Calculated properties

HISS predicts that a zinc-on-gallium antisite (ZnGa) in InGaZnO4 [#10] (ordered-cation model, N↑ − N↓ equivalent to 2 μB at q = +1 and 1 μB at q = 0, q = +1 not in its lowest-energy configuration but a metastable one) (remark: from an extrapolated curve; such values missed their lab check) has a relaxation energy (charge +1, from the geometry of charge 0) of 1.02 eV and a Huang Rhys factor (charge +1, from the geometry of charge 0) of 34.